Computed values

crystal, space group, system, functional, remark, result
interstitial B at the coincidence interface of Al-terminated θ-CuAl2(001) with O-terminated α-quartz SiO2(0001), -, "one solute atom per 1.08 nm², matched at 3:5 surface cells, rotated by 15°, SiO2 strained by 3.5% and -0.4%", r2SCAN, "this method missed its lab check; an idealized interface, with no sites tried inside the SiO2; the partner has distorted; the conductor would break within itself first; the fracture surfaces are metastable; the bare oxygen-rich face may have a lower form", Rice-Wang change in the work of separation per solute atom (negative if embrittling) (solute on the CuAl2 fracture surface) 0.72 eV; change in the work of separation per area (solute on the CuAl2 fracture surface) 0.11 J/m²
"C-doped SiGe (F-43m, 8.7×10²⁰ cm⁻³, 3.7% of Si sites substituted)", -, "chemically ordered alloy, periodic neutral impurities, r2SCAN lattice of the undoped host, spin-orbit coupling neglected", TASK on r2SCAN geometries, not checked against measurements, shift on doping of the lowest level into which the conduction band edge splits -0.084 eV; spectral weight of the lowest level into which the conduction band edge splits 16 %; shift on doping of the second-lowest level into which the conduction band edge splits 0.019 eV; spectral weight of the second-lowest level into which the conduction band edge splits 81 %
Re adatom on a free-standing 1T-PtSe₂ monolayer containing a single top-layer Se vacancy, -, "adsorbed from above, 47-atom sheet supercell", HSE06+rVV10 on r2SCAN+rVV10 geometries, -, highest filled level relative to the vacuum (on the atom's side) -5.97 eV; lowest empty level relative to the vacuum (on the atom's side) -4.06 eV
gaseous RuHF3⁺, -, "doublet, cation of: trifluorohydridoruthenium", ωB97M-V//ωB97X-D3(BJ), -, electronic energy of the quartet relative to the doublet 0.50 eV
a-InGaO (In:Ga = 3:1), -, "Ga atom (bonded to 4 O; 3.07 Å from the defect) at interstitial H (charge -1; as H on metal; nearest metals Ga at 1.5 Å, Ga at 3.0 Å, In at 3.0 Å, Ga at 3.1 Å and Ga at 3.2 Å)", r2SCAN, such values missed their lab check; a learned potential made the glass; usually not the lowest form at this charge, quadrupole coupling C_Q of ⁷¹Ga 24.3 MHz; field-gradient asymmetry η 0.05
the gas-phase dissociation NbH3 → NbH2 + H, -, -, PBE0-D3(BJ)//ωB97X-D3(BJ), not checked against measurements; a structure keeps a stray imaginary mode, bond dissociation energy at 0 K 2.63 eV
Ca adatom on the Ca/Si-terminated (001) surface of CrB-type CaSi, -, ideal bulk termination, RPBE + transition-state theory with r2SCAN vibrations, the same calculation in r2SCAN missed its lab check on pure metals' adatoms; this ideal face wouldn't be stable in equilibrium, "log10 of the defect's own diffusion coefficient in cm²/s at 300 °C (along [100]) -8.7; log10 of the surface mass-transport diffusivity δD in cm³/s at 100 °C (along [100], stoichiometric crystal) -27.4; log10 of the surface mass-transport diffusivity δD in cm³/s at 300 °C (along [100], stoichiometric crystal) -21.6; log10 of the surface mass-transport diffusivity δD in cm³/s at 400 °C (along [100], stoichiometric crystal) -19.9"
Rh4Al13, C2/m, -, r2SCAN+rVV10//rev-vdW-DF2, -, formation energy -0.64 eV/atom
a-InZnO (In:Zn = 2:1), -, "In atom (bonded to 6 O at 2.09 to 2.39 Å), no defects, quench #1", r2SCAN with semicore states, "such values missed their lab check, which had only other elements; a learned potential made the glass", quadrupole coupling C_Q of ¹¹⁵In 287 MHz
elementary step Si₂H₆* + F* ⟶ SiH₃SiH₂* + HF* on F-precovered Mo(110) at 7.1 F per nm², -, 1.12 nm² of surface per periodic cell, optB88-vdW//rev-vdW-DF2, "the same calculation in rev-vdW-DF2 missed its lab check on clean surfaces' barriers; the layer rearranges into a higher form than its reference, and a lower one may exist; an adsorbate has partly split; an adsorbed state may be short-lived; it may split as it lands", activation barrier from the separately adsorbed reactants 1.67 eV
non-crystalline AlOF, -, "reaction Al(CO)2* + 3 F* → Al vacancy + AlF3(CO)2(g) at a top Al atom (originally bonded to 4 F and 2 O), reconstructed surface, 1.39 nm² cell", ωB97M-V//r2SCAN+rVV10, not checked against measurements; a state may be metastable; one site of one small amorphous model, desorption energy of the etch product 3.32 eV
ScAl, "Pm3̄m, No. 221", "Sc_Al–Al_i defect pair, most stable configuration found", r2SCAN, -, relaxation volume (108-site supercell) 41.4 Å³; Bader charge of the antisite Sc atom 1.13 e; Bader charge of the interstitial Al atom -0.98 e
RP-structured Sr₂HfO₄, -, "epitaxial (001) film, +2% in-plane biaxial strain, P42/ncm symmetry", DD-PBE0 on r2SCAN+rVV10 geometries, not checked against measurements, calculated band gap 5.94 eV
"tetragonal (P42/nmc) HfO2 with La on 12.5% of the cation sites, Ce on 6.25% of the cation sites and compensating vacancies on 3.12% of the O sites", -, "stress-free, one quasi-random Hf26La4Ce2O62 cell", r2SCAN+rVV10, "this method missed its lab check; the tetragonal cell is distorted, and is tetragonal only on average; the cell is held, and may deform if free", mean static permittivity (at fixed strain) 36.4; lowest principal static permittivity (at fixed strain) 26.2; middle principal static permittivity (at fixed strain) 27.3; highest principal static permittivity (at fixed strain) 55.8
Mo(CO)₆ on TiN(111) with the next N layer replaced by a full layer of O, -, molecularly adsorbed at 1.08 per nm², vdW-DF2, not checked against measurements; an idealized termination, adsorption energy (negative if bound) -0.42 eV
wurtzite GaN doped with 8.33% La on the cation sites, -, "(0001) film, -3% biaxial strain, Ga₄₄La₄N₄₈ SQS cell, homogeneous polarization switching via the h-BN-like structure", HSE06 on r2SCAN+rVV10 geometries, -, calculated band gap (at the transition state) 2.18 eV
rock-salt zirconium mononitride, -, "diffusion of N-site S via N vacancies, path: the lowest for long-range travel", RPBE, not checked against measurements, migration barrier 3.70 eV
wurtzite GaN, P63mc, "Li on Ga's site next to Si on Ga's site, charge -1, Cs symmetry, local vibrational mode: the highest of 5 found about its light atoms, mainly a stretch of N-Si", r2SCAN, further local modes may be missing, harmonic wavenumber 874 cm-1; harmonic wavenumber (³⁰Si in place of ²⁸Si at the defect's Si) 867 cm-1; harmonic wavenumber (¹⁵N in place of ¹⁴N at an N 1.72 Å from the defect's Si) 853 cm-1
amorphous HfO₂ surface with an OH density of 6.7 nm⁻², -, "reaction Hf(NMe2)4 → HfC8H24N4(H)* (in which the surface's O-H bond parts, with what it took from the surface in brackets; Hf(NMe2)4 = tetrakis(dimethylamido)hafnium) at a full inhibitor layer of (dimethylamino)trimethylsilane (bound by SiMe3(NMe2) + H* → SiC3H9* + C2H7N; 2.5 per nm²), cell footprint 1.19 nm²", HSE06-D3(BJ)//r2SCAN+rVV10, "not checked against measurements; a product has no bond to the surface, and might desorb; one patch of a glass that a learned potential made", reaction energy (from the separated reactants to the adsorbed products) -0.82 eV
α-cristobalite SiO2(101) with 4.9 F per nm², -, "reaction Si* + F* + Htfac(g) → Si(tfac)* + HF(g) (tfac = trifluoroacetylacetonate) at a top Si atom (originally bonded to 3 O and 1 F), 1.63 nm² cell", RPBE//r2SCAN+rVV10, not checked against measurements, reaction energy of the ligand's uptake 1.37 eV
CH₃ on the (111) surface of rhodium precovered with 9.9 CO species per nm², -, 1.01 nm² of surface per periodic cell, RPBE//rev-vdW-DF2, the same calculation in rev-vdW-DF2 missed its lab check on clean surfaces, adsorption energy (negative if bound) -0.64 eV; change in adsorption energy from the clean surface (positive if weaker) 0.78 eV
"Fe–Se pair (neutral atoms, isolated)", -, "lowest-energy electronic solution found, vs. two non-interacting atoms", scalar-relativistic LDA, not checked against measurements, interaction energy (0.25 Å apart) 9179.0 eV; interaction energy (0.3 Å apart) 6007.4 eV; interaction energy (0.35 Å apart) 4085.6 eV; interaction energy (0.4 Å apart) 2761.0 eV; interaction energy (0.45 Å apart) 1928.5 eV; interaction energy (0.5 Å apart) 1393.8 eV
amorphous InGaZnO4 of low density (5.53 g/cm³), -, "O atom (bonded to 1 In, 1 Ga and 2 Zn; 3.23 Å from the defect) at an O vacancy holding one H (charge +1; as H on metal; the missing O was bonded to 2 In, 1 Ga and 1 Zn; nearest metals Ga at 1.8 Å, In at 2.2 Å, In at 2.6 Å, Zn at 3.6 Å and Zn at 3.7 Å)", r2SCAN, "not checked against measurements; a learned potential made the glass; includes a lasting rearrangement of the glass; without the cell's charged background, about 0.2 eV higher per unit of positive charge; with the core hole its sign may differ", initial-state O 1s binding-energy shift (relative to its element's mean in the defect-free film) 0.22 eV; initial-state O 1s binding-energy shift (relative to the same atom without the defect) 0.17 eV
"Be–Ta pair (neutral atoms, isolated)", -, "lowest electronic state found, head-on collision, vs. center-of-mass energy", scalar-relativistic r2SCAN, "not checked against measurements; lacks spin-orbit coupling, which matters here", distance of closest approach (at 1 eV) 1.744 Å; distance of closest approach (at 3 eV) 1.571 Å; distance of closest approach (at 10 eV) 1.289 Å; distance of closest approach (at 30 eV) 1.037 Å; distance of closest approach (at 100 eV) 0.790 Å